DFT results

* ordered ZnSe0.25S0.75 (P-43m), substitutional molybdenum on the zinc site, ordered alloy: DD-RSH-CAM nearest-neighbour distance d_NN of Mo (neighbour: S), charge +2 2.30 Å, displacement of Mo from the lattice site in charge state +2 0.02 Å, nearest-neighbour distance d_NN of Mo (neighbour: S), charge +1 2.37 Å, displacement of Mo from the lattice site in charge state +1 0.22 Å, nearest-neighbour distance d_NN of Mo (neighbour: S), charge 0 2.41 Å, displacement of Mo from the lattice site in charge state 0 0.28 Å